DD-r2SCANH predicts that InGa3Al2As6 (space group No. 25) (constrained to the InGa3Al2P6 lattice) has a theoretical smallest direct gap of 1.826 eV.

M11-L predicts that AlSI (space group C2/m) has a theoretical smallest direct gap of 2.404 eV.

evGW@r2SCAN predicts that BaZrF6 (space group No. 67) (under biaxial strain of +3% in the (001) plane) has a theoretical smallest direct gap of 11.87 eV.

RS-DDH predicts that ilmenite-type CdSnO3 (under biaxial strain of -2.4% in the (10-10) plane) has a theoretical smallest direct gap of 3.470 eV. Experimentally, unstrained CdSnO3 (ilmenite, R-3) has a band gap of 3.07 eV.

DFT-HSE06 gives Pb2SnS2Te (space group P3m1) a theoretical smallest direct gap of 0.684 eV.

vdW-DF-C09 gives ordered AlP0.4As0.6 (space group No. 44) a theoretical smallest direct gap of 1.426 eV.

rVV10 gives RuO4 (space group No. 121) a theoretical smallest direct gap of 2.339 eV.

TM predicts that MgAl2Se4 (space group No. 121) (under biaxial strain of -1.5% in the (001) plane) has a theoretical smallest direct gap of 2.597 eV.

DFT-r2SCAN predicts that AgHg2AlSe2S2 (space group No. 8) has a theoretical smallest direct gap of 0.361 eV.

SG4 gives ZnCd2Al2Se6 (space group No. 1) a theoretical smallest direct gap of 1.515 eV.

DFT-r2SCAN predicts that In2TaNbO8 (space group No. 3) (under biaxial strain of +1.5% in the (010) plane) has a theoretical smallest direct gap of 3.967 eV.

DFT (LDA) predicts that Al3Ga3P4As2 (space group P3m1) has a theoretical smallest direct gap of 1.331 eV.

DFT-HSE06 predicts that zinc-blende BeS (space group F-43m) (-1.5% biaxial strain in the (111) plane) has a theoretical smallest direct gap of 6.606 eV.

HSE06+D3(BJ) gives C4N6 (space group No. 64) (at 2 GPa) a theoretical smallest direct gap of 2.888 eV.

DFT-HSE06 gives Mg3CdTeS3 (space group No. 160) (under uniaxial strain of +0.5% in the [11-20] direction) a theoretical smallest direct gap of 2.557 eV.

B3LYP gives Rb2NaGaI4 (space group No. 10) (at 1 GPa) a theoretical smallest direct gap of 4.329 eV.

HSE12s gives CuAs3O8 (space group No. 12) (remark: doubtful: it relaxed to a cell whose proportions differ from the given one's by over 8%) a theoretical smallest direct gap of 2.234 eV and a reciprocal of the direction-averaged inverse hole effective mass of 8.233 m0.

DFT-HSE06 gives Mg2YSbO6 (space group No. 148) a theoretical smallest direct gap of 5.779 eV and a reciprocal of the direction-averaged inverse hole effective mass of 1.909 m0.

DFT-r2SCAN gives pyrite-type GeN2 a theoretical smallest direct gap of 3.427 eV.

DFT-PBEsol predicts that Zr2N2Se (space group No. 194) (at 8 GPa) has a theoretical smallest direct gap of 1.495 eV.

revPBE0+SOC gives FrKBr2 (space group No. 166) a theoretical smallest direct gap of 5.837 eV.

DFT-PBEsol predicts that CsBrI2 (space group No. 166) has a theoretical smallest direct gap of 1.724 eV.

DFT-HSE06 predicts that Rb2Sr2AsSb (space group No. 99) has a theoretical smallest direct gap of 1.677 eV.

DFT-HSE06 gives ordered In0.2Ga0.8P (space group No. 44) (constrained to the InGa4As5 lattice) a theoretical smallest direct gap of 1.427 eV.